Al3Cu2PtCo2 [Pmm2, orthorhombic]; MACE-MPA-0 (machine-learned potential) (remark: without LO-TO splitting); highest Γ-point phonon frequency 350 cm^-1